DFT results

[HSE06 on r2SCAN geometries] a-InGaZnO4, Ga atom (bonded to 4 O; 2.66 Å from the defect) at an O vacancy (charge +2; the missing O was bonded to 1 In, 2 Ga and 1 Zn; nearest metals In at 2.3 Å, Zn at 2.3 Å, Ga at 2.4 Å, Ga at 2.7 Å and Ga at 2.9 Å) (remark: such values missed their lab check; a learned potential made the glass; includes a lasting rearrangement of the glass): ⁷¹Ga quadrupole coupling constant (C_Q) = -16.7 MHz